Formula & Symmetry & Case & Functional & Remark & Result \\
\hline
third intermediate in the aqueous cleavage of the Si-O bond of SiF-O at a corner of the prism Si6O9, on the edge between its two triangles, whose other corners bear H (a cluster model of SiO2) by H3PO4 & - & 3 further explicit waters, etchant at 1 mol/L, associative path; at this point: adduct & ωB97M-V/SMD//B3LYP-D4 & - & Si-O Wiberg bond order (bond to the leaving group) 0.41; intrinsic atomic orbital partial charge on the central silicon atom 1.87 e; IAO partial charge of the leaving oxygen atom -0.84 e \\
Fe_In near the a-HfO₂/a-In₃GaZn₂O₈ interface & - & 0.7 Å into the amorphous In3GaZn2O8 from interface 2, at a site bonded to 6 O, Fermi level at the VBM of amorphous In3GaZn2O8, against bcc Fe and tetragonal In & HSE & one site in one model; a hybrid's energy for a metal is a doubtful reference; not checked against measurements & formation energy (q = 0) 0.11 eV; formation energy (q = -1) 2.83 eV \\
loss of one F atom from adsorbed IrF₃ to the Ir(100) surface, leaving IrF₂* and F* & - & - & r²SCAN+rVV10//rev-vdW-DF2 & this method puts whole depositions too far uphill & reaction energy at infinite separation of the adsorbed species -0.45 eV \\
rhombohedral GeTe & R3m, no. 160 & polar rhombohedral structure, in biaxial tension in (0001), equal strains in the plane, free along its normal & r²SCAN & past the first instability in r2SCAN & stiffness of the softest long-wavelength acoustic mode at 4% biaxial strain -11.8 GPa; stiffness of the softest long-wavelength acoustic mode at 8% biaxial strain 0.3 GPa; stiffness of the softest long-wavelength acoustic mode at 14% biaxial strain 2.7 GPa \\
the reactant complex of the gas-phase protolysis Ta(NH2)2F3 + NH3 → Ta(NH2)3F2 + HF & - & singlet & ωB97M-V//ωB97X-D3(BJ) & not checked against measurements & enthalpy minus the summed enthalpies of the isolated reactants, all at 298 K -83.4 kJ mol⁻¹ \\
zinc-blende TeZn & - & arsenic at the zinc position, charge +1, no free-carrier scattering, 1e20 defects/cm³ & PBEsol (partly with r²SCAN force constants) + T-matrix and Boltzmann transport & the same calculation in r2SCAN missed its lab check on dopants that give free carriers; from a small supercell, whose images affect the defect strongly & LTC at 300 K with the defect modelled solely by its mass difference ΔM 21.5 W/(m·K) \\
thermal ALD of Ni on Ni(111) from Ni(tmeda)Cl2, then NH3, then H2 & - & doses: 10 Pa for 2 s then 100 Pa for 10 s then 100 Pa for 10 s, with 5 s purges, tmeda: tetramethylethylenediamine & a mean-field microkinetic model on optB88-vdW//rev-vdW-DF2 (worse than guessing on published processes) & this model missed its lab check; the model has no sink for the precursor's carbon, so any that stays limits growth & lower bound of the atomic layer deposition temperature window, scanned over 50–400 °C 150 °C \\
clean Si(001)-2×1 & - & band of the symmetric stretch of H bonded to Ge and Si (one mode per cell) at the reacting site after the step Ge2H6(g) → Ge2H5* + H* (at neighbouring atoms of two dimers in one row (bare Si and bare Ge)), 2.4 nm² cell & GGA-PBEsol & not checked against measurements; the product may have lower forms & IR band intensity per simulation cell (electric field along the surface normal) 0.0 km/mol \\
one added water molecule (whole or as two hydroxyls) in amorphous Ga-Zn oxide (Ga:Zn = 1:1) & - & - & HSE & a learned potential made the glass; not checked against measurements, and a related check on crystals missed & standard deviation over sites neighboring voids of the energy change on splitting the molecule into two hydroxyls 0.29 eV \\
NH₂/NH-terminated β-Si₃N₄(0001) (6.0 NH₂ nm⁻², 6.0 NH nm⁻²) & - & band of the bend of NH bonded to two Si (one mode per cell) at the reacting site after the step N-MoF5* + NH3 → N-MoF4(NH2)* + HF (earlier: MoF6 binds at N-H and loses F as HF; one surface proton had also moved), 1.5 nm² cell & GGA-PBEsol & not checked against measurements; the product may have lower forms & IR band intensity per simulation cell (electric field along the surface normal) 2.4 km/mol \\
α-Al₂O₃ & R3̄c, no. 167 & complex of the hydrogen interstitial and hafnium at the aluminum position, net spin 0 μB at charge +2 and 1 μB at charge +1, in a metastable form at charge +1 & HISS & one charge is never the lowest (negative U); the pair isn't bound at some charges; such barriers missed their lab check, and real ones can be far lower & classical e⁻ capture barrier (CCD curve crossing, q_initial = +2) 0.19 eV; Marcus electron-capture barrier, q = +2 0.19 eV \\
InF3(01-12) & - & reaction In* + 3 F* + PEt3(g) → In vacancy + InF3(PEt3)(g) at a top In atom (originally bonded to 6 F), 1.17 nm² cell & ωB97M-V//r²SCAN+rVV10 & not checked against measurements & overall reaction energy, normalized per atom removed 3.06 eV \\